Calculated properties

Q: What does MACE-MPA-0 (machine-learned potential) give for an In dopant on a Rh site in WRh3 in P6_3/mmc (on 1 of 18 sublattice sites)?
A: The substitution energy E_sub is 1.26 eV.

Q: What does MS0 give for a Hf dopant on a Ti site in TiCoNi2Al4 in P4/mmm (on 1 of 4 sublattice sites) (remark: doubtful: it includes the strain energy of another functional's geometry)?
A: The substitution energy E_sub is 0.40 eV.

Q: What does MACE-MPA-0 (machine-learned potential) give for a S dopant on an O site (site 1 of 3) in hexagonal perovskite Ba5Ta4O15 (on 1 of 15 sublattice sites)?
A: The substitution energy E_sub is 3.81 eV.

Task: estimate the r2SCAN+D4 result for S substituting for Br (site 2 of 2) in Cs4HClBr2 in P2/m (1 in 8).
Answer: substitution energy E_sub 3.08 eV